Crystal, Case, Functional, Remark, "Infrared intensity I⊥ (per cell, field perpendicular to the surface plane) [km/mol]"
β-Si3N4(0001) with 6.0 NH2/nm² and 6.0 NH/nm², "band of the twist of NH2 bonded to Hf and Si (mixed with the N-N stretch of NH2 bonded to Hf and N; wag of NH2 bonded to Hf and N; the higher in wavenumber of 2 such; 2 modes per cell) at the reacting site after the step N-HfCl3* + N2H4 → N-HfCl2(NHNH2)* + HCl (earlier: HfCl4 binds at N-H and loses Cl as HCl), 1.5 nm² cell", r2SCAN+rVV10, not checked against measurements; the product may have lower forms, 6.9
bare Si(001)-2×1, "band of the Si-As stretch of AsH2 bonded to Si (mixed with the motion of the slab's own bonds; one mode per cell) at the reacting site after the step AsH3(g) → AsH2* + H* (at the two atoms of one dimer (bare Si and bare Sn)), 2.4 nm² cell", PBEsol, "not checked against measurements; the product may have lower forms; less sure, as it couples to atoms that were held", 1.0
Q³ α-cristobalite SiO2(101) surface (4.9 SiOH nm⁻²), "band of the Si-O stretch of OH bonded to Hf and Si (mixed with the torsion of OH bonded to Si; 2 modes per cell) at the reacting site before the step Hf-O-H* + Ti(OMe)4 → Hf-O-Ti(OMe)3* + MeOH (earlier: HfCl4 binds at O-H and loses Cl as HCl, then H2O replaces the grafted group's Cl with OH, releasing HCl (three times)), 1.6 nm² cell", rev-vdW-DF2, not checked against measurements, 41
bare molybdenum (110) substrate, "band of the rock of CH3 bonded to Al and Mo (the higher in wavenumber of 2 such; one mode per cell) at the reacting site after the step AlMe3 → AlMe2* + Me*, 1.1 nm² cell", r2SCAN+rVV10, not checked against measurements; the product may have lower forms, 0.6
amorphous InGaZnO4 with 6.9 OH per nm², "band of the scissor of SiH2 bonded to two O (one mode per cell) at the reacting site after the step O-H* + O-SiH2(NHtBu)* → (O)2SiH2* + tBuNH2 (earlier: SiH2(NHtBu)2 binds at O-H and loses NHtBu as tBuNH2), 1.2 nm² cell", rev-vdW-DF2, "not checked against measurements; one small patch, and a learned potential made the glass; the product may have lower forms", 44
a-HfO2 (6.7 OH/nm²), "band of the O-H stretch of OH bonded to Hf (one mode per cell) at the reacting site before the step O-H* + MoO2Cl2 → O-MoO2Cl* + HCl, 1.2 nm² cell", rev-vdW-DF2, "not checked against measurements; one small patch, and a learned potential made the glass", 12